Calculated properties

[r²SCAN with spin–orbit coupling] ThTl₂F₆ [P6̄2m]: valence-band spin splitting Δ_v = 0.00 meV, spin splitting of the conduction band = 0.00 meV
[DFT-HSE06] NiAg₃F₆ [P2₁/c]: calculated band-gap energy = 1.56 eV
[r²SCAN+U] Ni₃NaO₆ [C2/m]: m_e* = 2.30 m_e
[r²SCAN+rVV10] C₂₀H₁₈N₄O₁₅P₂V₄ [P1̄]: 2p orbital population per C atom (occupied states) = 2.6, normalized first moment of the occupied C 2p projected density of states about the VBM = -5.66 eV, 3p orbital population per P atom (occupied states) = 1.1, normalized first moment of the occupied P 3p projected density of states about the VBM = -7.29 eV, 2p orbital population per O atom (occupied states) = 4.9, normalized first moment of the occupied O 2p projected density of states about the VBM = -4.55 eV